[DFT-r2SCAN] LaNi [Cmcm], (010) surface, no spin: WF = 2.33 eV
[DFT-r2SCAN] Pb4MgTi2WO12 [Pmm2]: crystal density = 8.59 g cm⁻³, decomposition energy (negative if stable) = 22 meV/atom, cohesive energy (E_coh) = 5.52 eV atom⁻¹
[DFT-r2SCAN] Mg23HgN16(011) surface [P1]: surface energy = 1.55 J/m2
[DFT-r2SCAN] K7Sc2In7O16 [R3m]: bulk modulus B_0 = 85 GPa
[r2SCAN+rVV10] CsBaSb [P4/nmm], (001) surface: semilocal ionisation potential IP = E_vac − E_V = 2.35 eV, electron affinity at the semilocal level = 0.96 eV
[DFT-r2SCAN] Sc2Os [Pnma], (100) surface: WF = 2.94 eV
[rev-vdW-DF2] ZnIBr [Pmmn]: magnetic moment per atom = 0.00 μB/atom
[DFT-r2SCAN] KNi9Ge4 [I4/mcm]: magnetic moment per atom = 0.00 μB/atom
[DFT-r2SCAN] W8Fe2Al [Cmmm] (remark: the magnetic order is undecided): magnetic moment per atom = 0.00 μB/atom
[DFT-r2SCAN] Si5C5H2 [P3m1], gap: HSE06, wavelength: 589, thickness: 500: calculated Kane energy at the minimum direct band gap = 0.03 eV
[DFT-r2SCAN] chalcopyrite zinc silicon diarsenide: mean atomic volume = 21.5 Å³ per atom
[DFT-r2SCAN] Gd3Ga5O12 (GGG) [Ia-3d]: bulk modulus B_0 = 173 GPa [expt.: bulk modulus 171.9 GPa (garnet, single crystal, 298 K, Hill average of single-crystal constants, adiabatic, ultrasonic pulse)]
[DFT-HSE06] Ce2AlN3 [C2/c]: calculated minimum direct energy gap = 1.71 eV
[DFT-r2SCAN] PtCd [P2_13]: mean atomic volume = 17.7 Å³ per atom
[r2SCANh] Pb2Y15In15O48 [P1]: magnetic moment per atom = 0.00 μB/atom
[DFT-r2SCAN] Ba2ZrTaO6(111) surface [Fm-3m]: WF = 3.20 eV